Li2SrHfGe2 (lithium strontium hafnium germanide) (P-62m), As incorporated on the Ge sublattice (next to 6 Li), 1/12 substitution
functional: DFT (PBE)
substitutional energy: -0.9 eV

ZnSiO3 (C2/m)
functional: DFT (LDA)
enthalpy of formation: -2.5 eV/atom
experimental value: ZnSiO3 (phase not stated): formation enthalpy -294.6 kcal/mol, or -2.555 eV/atom (298 K)